First-principles data

At the ωB97M-V/SMD//B3LYP-D4 level, the aqueous cleavage of the Si-O bond of SiF3-OSi(OH)3 (a cluster model of SiO2) by HF (no further explicit waters, etchant at 1 mol/L, associative path) (remark: this method missed its lab check; no saddle was found, so a constrained structure stands in for it) shows a ΔG of TS2 vs. separated reactants (Si–O cleavage, 25 °C) of 15.9 kJ/mol. At the r2SCAN-D4/SMD//B3LYP-D4 level, the aqueous cleavage of the Ti-N bond of Ti(OH)3-NHTi(OH)3 (a cluster model of the oxidised surface of a nitride of Ti) by NH2OH (by its O) (3 additional explicit water molecules, 1 M etchant, pathway in which the metal first binds the incoming group) (remark: this method missed its lab check; no saddle was found, so a constrained structure stands in for it; includes the metal's uptake of water; the metal may hold too few waters; forms with a further bridge, which can be much lower, were left out) shows a ΔG of TS2 vs. separated reactants (Ti–N cleavage, 25 °C) of -27.8 kJ/mol.